First-principles data

Q: What does PBE+U give for CdCr₃LaO₇ [Cmm2, orthorhombic]?
A: The formation energy is -2.17 eV/atom.

Q: What does rev-vdW-DF2 give for O₁₂Te₃W [Pmm2, orthorhombic]?
A: The formation energy is -1.03 eV/atom.

Task: estimate the PET-OMat-S (machine-learned potential) result for GePb₃Sn [Cm, monoclinic].
Answer: formation energy 0.22 eV/atom

Q: What does LAK give for AuInSTe [I2₁2₁2₁, orthorhombic] (remark: doubtful: it includes the strain energy of another functional's geometry)?
A: The formation energy is -0.37 eV/atom.